Within HSE06 hybrid DFT, LuIrO4 in Pnnm, No. 58 is found to have an atomic volume of 13.0 Å³ per atom.